Task: estimate the r2SCAN result for CaMnFeHfO6 (P21).
Answer: bulk modulus K 175 GPa